Q: What does r2SCAN give for a (103) slab of Sc$_4$In$_2$O in I4/mmm (a half-occupied layer of ScO termination above In)?
A: The directionally averaged tensile surface stress is 0.3 N/m.

Task: estimate the HSE06 result for the (11-1) surface of LaCuTeSe in P21/c (ending in Te over Cu, from the bulk band edges).
Answer: VBM depth below vacuum 5.09 eV

Q: What does r2SCAN+rVV10 give for BaSrCuZn in R3m?
A: The exfoliation energy (E$_{exf}$) is 37.2 meV/Å^2, the exfoliation energy is 157 meV/atom, the exfoliation energy from a more stable stacking is 37.6 meV/Å^2, the single-layer electronic density of states at the Fermi energy is 0.81 per eV per atom and the vacuum level shift ΔE$_{vac}$ across the layer is 0.07 eV.

Task: estimate the HSE06 result for the (010) surface of BaPdS2 in Cmcm (ending in Ba over 2 S, from the bulk band edges).
Answer: VBM depth below vacuum 4.08 eV

Task: estimate the r2SCAN+rVV10 result for a (001) slab of Ba$_2$GaSnAs in P2$_1$/m (Ba termination above Sn).
Answer: directionally averaged tensile surface stress 0.3 N/m

Task: estimate the r2SCAN result for a (001) slab of KMgP in P4/nmm (K termination above P, from the bulk band edges).
Answer: VBM depth below vacuum 1.99 eV

Q: What does r2SCAN give for Gd$_3$BiO$_7$ in P-1?
A: The magnetic moment per atom is 0.00 μB per atom.

Q: What does HSE06 give for fluorine substituting for selenium in monoclinic InSe in C2/m?
A: The (+/−) CTL above the VBM is 1.33 eV and the (+/−) CTL below the CBM is 0.24 eV.